Calculated properties

When B2 ThTe is calculated with DFT-r2SCAN, the net moment is 0.00 μB per atom.

When Mn3Sb2 in P4_2/nmc is calculated with DFT-HSE06, the calculated least direct gap is 1.14 eV.